crystal, symmetry, theory, result
Cs3ZnBr5, I4/mcm, r2SCAN+rVV10, electron density-of-states effective mass 0.41 m_0; effective conduction band density of states (300 K) 6.5e+18 per cm³; ΔE to next CB 0.87 eV; m_h* 4.6 m_0; effective hole mass for density of states calculations 11 m_0; N_V (300 K) 9.3e+20 per cm³
TiTaC2, R-3m, r2SCAN meta-GGA, Ta NQCC (absolute value) 154 MHz; highest-frequency Ta NQR line 33.0 MHz; principal component of the electric field gradient at the carbon site 0.05 ×10²¹ V/m²; asymmetry parameter of the electric field gradient at C 0.00
GdAlO3, R-3c, r2SCAN meta-GGA, ΔE to next CB (same spin) 0.00 eV; m_h* 1.7 m_0; effective hole mass for density of states calculations 3.7 m_0; N_V (300 K) 1.8e+20 per cm³; VB1–VB2 splitting in the spin channel of the VBM 0.20 eV
RbTlMgF4, I4mm, r2SCAN meta-GGA, effective mass of electrons in the (001) plane 0.43 m_0